Formula	Symmetry	System	experiment	Functional	Remark	Result
bulk ZrF4	C2/c	etch reaction ZrF4(s) + 2 HCOOH(g) → ZrF2(HCOO)2(g) + 2 HF(g)	-	r2SCAN+rVV10	-	overall reaction energy per removed atom 2.97 eV
reaction Cu(acac)2* → Cu(acac)* + acac* on Al-terminated θ-CuAl2(001) precovered with 10.9 O per nm²	-	1.83 nm² cell, acac: acetylacetonate	-	rev-vdW-DF2	this method puts whole depositions too far uphill; the surface itself rearranges; the layer rearranges into a lower form than its reference; an adsorbed state may be short-lived; it may split as it lands; a bond is so stretched that an adsorbate may be little more than its pieces; the layer rearranges into a higher form than its reference, and a lower one may exist; the layer has a lower arrangement that the search missed	reaction energy with each species adsorbed separately -1.96 eV
Si0.5Ge0.5(100)-(2×1), with one H on each dimer atom	-	etch step (*Ge)(*GeH)(*Si)SiH + H2O2(g) → (*Ge)(*Si)SiH(OH) + *GeH(OH) (H2O2 breaking the Si-Ge dimer bond), Si site, starting bonds (Å): H 1.49, Si 2.36, Ge 2.40, Ge 2.45, cell 1.22 nm²	-	rev-vdW-DF2//r2SCAN+rVV10	not checked against measurements; one random arrangement of the alloy	adsorption energy of the unreacted molecule (negative = exothermic) -0.22 eV; ΔE_rxn (separated reactants → product) -4.44 eV
the reaction Ir(MeCp)(cod)* → Ir(cod)* + (MeCp)* on Ir(211)	-	cod: 1,5-cyclooctadiene	-	optB88-vdW//rev-vdW-DF2	the same calculation in rev-vdW-DF2 missed its lab check	barrier height from the adsorbed reactant to the transition state 0.37 eV; transition-state energy referenced to the vapour-phase reactant -3.88 eV
C16 Zr2Ni	I4/mcm	r2SCAN structure	-	LAK	-	resistivity–mean free path product for transport along a, constant-λ approximation 14.7 ×10⁻¹⁶ Ω m²; resistivity–mean free path product for transport along c, constant-λ approximation 19.2 ×10⁻¹⁶ Ω m²; ρλ product (constant mean free path, from the direction-averaged conductivity) 16.0 ×10⁻¹⁶ Ω m²
orthorhombic titanium disilicide	Fddd	(113) slab, outer planes as cut: Ti/Ti/Si/Si at depths of 0.0/0.6/0.8/1.4 Å, axes: 4.8 × 8.3 × 8.5 Å	TiSi2 (Fddd): work function = 4.1 eV	r2SCAN+rVV10//rev-vdW-DF2	not checked against measurements	vacuum work function 3.21 eV
near-interfacial V_O in an amorphous Al2O3/InGaZnO4 bilayer, both layers amorphous	-	1.6 Å into the amorphous InGaZnO4 from interface 2, total charge +2, reaction: H in the O vacancy + H on a nearby anion → the vacancy + H2	-	HSE	one path at one site in one model; the reactants have a lower arrangement; the products have a lower arrangement; not checked against measurements	energy of reaction (final minus initial state) 1.04 eV
TiN	Fm-3m	H trapped at a vacancy of N, H next to 6 Ti	-	r²SCAN	not checked against measurements	interstitial H–vacancy binding energy without zero-point correction (positive = attractive) 2.83 eV; ZPE-corrected binding energy of interstitial hydrogen to the vacancy (positive for attraction) 2.92 eV
gaseous HfEt	-	name: ethylhafnium	-	ωB97M-V without VV10//ωB97X-D3(BJ)	-	electric dipole moment 0.25 D
gaseous Si(CH2Ph)Cl3	-	name: (benzyl)trichlorosilane	-	B2GP-PLYP-D3(BJ)//ωB97X-D3(BJ)	not checked against measurements	vertical ionization energy 8.96 eV; adiabatic ionization energy 8.68 eV; anion vertical detachment energy 2.61 eV
orthorhombic Pca2_1 ZrO2 doped with Si on 3.12% of the cation sites, with uncompensated vacancies on 3.12% of the O sites	-	σ = 0, Zr31SiO62 SQS (one configuration), monodomain, direction 1 = longest axis, direction 3 = +P defined from the fluorite structure	-	r2SCAN+rVV10	not checked against measurements	elastic stiffness coefficient c44 (Voigt notation) 84 GPa; elastic stiffness coefficient c55 (Voigt notation) 79 GPa; elastic stiffness coefficient c66 (Voigt notation) 113 GPa
amorphous SiO2 surface at a coverage of 4.1 OH per nm²	-	Cl atom (in Cl3Ta; bonded to Ta; accepting an H bond from O; Cl-Ta 2.37 Å) of the adsorbed product of the step O-H* + O-TaCl4* → (O)2TaCl3* + HCl (earlier: TaCl5 binds at O-H and loses Cl as HCl), 0.69 nm⁻² coverage	-	r2SCAN on r2SCAN+rVV10 geometries	one small patch, and a learned potential made the glass; the surface is metastable, as it has a lower form; the product may have lower forms	Bader charge on Cl in the ground state -0.59 e; final-state partial charge on Cl from Bader analysis, including the charge of the core hole 0.08 e; Bader electrons gained by the adsorbate upon core-hole creation (overestimates the charge transfer) 0.22